Simulation summary

| Compound | System | Theory | Remark | Result |
|---|---|---|---|---|
| amorphous Ga-Zn oxide (Ga:Zn = 1:1) | Zn atom (bonded to 4 O; 3.53 Å from the defect) at interstitial H (charge -1; as a hydroxyl; nearest metals Zn at 2.4 Å, Ga at 2.5 Å, Ga at 2.6 Å, Zn at 2.6 Å and Ga at 2.9 Å) | r²SCAN | not checked against measurements; a learned potential made the glass; metals trap two of the electrons; without the cell's charged background, about 0.2 eV higher per unit of positive charge; with the core hole its sign may differ | ΔEB(Zn 1s, initial state) with respect to the pristine-film Zn average -0.04 eV; Zn 1s binding energy shift in the initial-state approximation, relative to the same atom without the defect 0.07 eV |
| non-crystalline WO3 | reaction W-O + HBr → W-Br + H-O of one molecule with one W-O bond, averaged over 2 representative bonds | rev-vdW-DF2 on r2SCAN+rVV10 geometries | barely checked against measurements; a learned potential made the glass; its cells are open ones, with large voids; probably about 0.2 eV too low, to judge by coupled cluster on molecules; the search is unsure in glasses with a metal; many such bonds gave no path; at some sites the attacked bond doesn't fully break | TS energy (relative to the isolated molecule and bare glass) 0.43 eV |
| reconstructed hydroxylated tetragonal SrTiO3(001) with SrO termination, μ2-OH bridging two Sr plus lattice OH, after substitution of 0.8 OH/nm² by Br | reaction OH(surface) + HBr(g) → Br(surface) + H2O(g), in-plane supercell area: 1.21 nm2 | r2SCAN+rVV10 | not checked against measurements | mean energy of reaction for building up this coverage from zero -1.28 eV |
| amorphous InZnO_x (In/Zn = 1/2) | Zn atom (with a share of the trapped electrons; neighbours O at 1.96, 1.99 and 2.08 Å; nearest metal Zn at 2.44 Å; 1.65 Å from the defect) at an O vacancy (charge 0; the missing O was bonded to 3 Zn; nearest metals Zn at 1.5 Å, Zn at 1.7 Å, Zn at 1.7 Å, Zn at 2.9 Å and Zn at 3.2 Å) | HSE06 ΔSCF on r2SCAN geometries | not checked against measurements; a learned potential made the glass | Zn 2p chemical shift in binding energy, referenced to the average of all Zn sites in the defect-free film 0.09 eV |
| aq. H2O2 oxidation of SiF3-Ge(SiH3)3 (Si-Ge bond, SiGe cluster model) | 3 more waters included explicitly, 1 mol dm⁻³ etchant, oxidation proceeds stepwise | ωB97M-V/SMD//B3LYP-D4 | this method missed its lab check; ωB97M-V's barriers for Ge and SiGe are far above those from measured etch rates | effective activation Gibbs energy at 25 °C (maximum rise above the lowest preceding minimum, reactants included) 56.6 kJ/mol; log10(k_Eyring/s⁻¹) per bond at 25 °C with 1 mol/L etchant 2.9; log10 k_Eyring (second order, per bond, k in L mol⁻¹ s⁻¹, dilute limit, 25 °C) 2.9 |
| MgCp2 adsorbed on aminated monoclinic HfO2(001), with 3.8 bridging NH2 and 3.8 bridging OH per nm² | coverage 0.95 per nm², intact | r2SCAN+rVV10 | partly dissociated, with a bond stretched by over 18%; the surface is metastable, as it has a lower form | q_ads (Bader, net) 0.08 e; adsorption-induced vacuum level shift 0.77 eV |
| amorphous SiO2 surface with OSiMe3 and OH coverages of 2.1 and 2.1 nm⁻², respectively | etch step (*O)3Si(OSi(CH3)3) + HCl(g) → (*O)3SiCl + Si(CH3)3(OH)(g) (HCl replacing OSi(CH3)3), Si site with initial Si-O bond lengths of 1.59, 1.61, 1.65 and 1.65 Å, cleavage of the 1.59 Å bond, 1.45 nm² surface cell | r2SCAN+rVV10 | one patch of a glass that a learned potential made; one site of one small amorphous model | calculated band gap of the thin slab before the reaction step, including surface states 5.60 eV; calculated thin-slab E_gap incl. surface states after reaction and desorption of any volatile product 5.67 eV |
| uncovered (111) face of silver | surface Ag atom (bonded to 9 Ag, and to C of the adsorbate; 0.2 Å above the adsorbate-free surface's top heavy atom) beside the adsorbed product of the step AlMe3 → AlMe2* + Me*, adsorbate coverage of 0.87 per nm² | PBEsol ΔSCF on r2SCAN+rVV10 geometries | its lab check passed, but had no case like this; the product may have lower forms | Ag 3d5/2 binding energy (referenced to the Fermi level, calibrated to one measured line) 368.18 eV; silver 3d5/2 core-electron binding energy shift (ΔCEBE) from the same level in the substrate -0.14 eV |